Calculated properties

Task: estimate the PBE+D3(BJ) result for TaSSe in P-6m2 (on the lattice of ReSSe).
Answer: calculated bandgap 0.00 eV
In the lab, unstrained TaSSe (1T, P-3m1) shows a band gap of 0 eV (a metal, no gap).

Q: What does r2SCAN meta-GGA give for cubic CdSc<sub>2</sub>O<sub>4</sub> in Fd-3m, cubic?
A: The calculated bandgap is 3.44 eV.

Task: estimate the HSE06 hybrid DFT result for orthorhombic W<sub>2</sub>MoSi<sub>6</sub> in C222, orthorhombic.
Answer: calculated bandgap 0.36 eV

Task: estimate the optB88-vdW result for antiperovskite Mn<sub>3</sub>AlN.
Answer: calculated bandgap 0.00 eV
Measurements on Mn3AlN (Pm-3m) find a band gap of 0 eV (a metal, no gap).